Computed values

a-InGaZnO (In:Ga:Zn = 2:1:1), 18 Ga atoms, defect-free, quenched sample 2 by HSE06 on r2SCAN geometries (remark: such values missed their lab check; a learned potential made the glass) => ⁷¹Ga C_Q magnitude averaged over all sites 16.3 MHz, magnitude of the ⁷¹Ga quadrupole coupling constant C_Q averaged over the 12 atoms with 4 O nearest neighbors 17.8 MHz, magnitude of the ⁷¹Ga quadrupole coupling constant C_Q averaged over the 6 atoms with 5 O nearest neighbors 13.5 MHz
non-crystalline InGaZnO4, 24 Ga atoms, defect-free, quenched sample 3 by r2SCAN with semicore states (remark: such values missed their lab check; a learned potential made the glass) => ⁷¹Ga C_Q magnitude averaged over all sites 17.8 MHz, magnitude of the ⁷¹Ga quadrupole coupling constant C_Q averaged over the 20 atoms with 4 O nearest neighbors 18.0 MHz, magnitude of the ⁷¹Ga quadrupole coupling constant C_Q averaged over the 4 atoms with 5 O nearest neighbors 16.9 MHz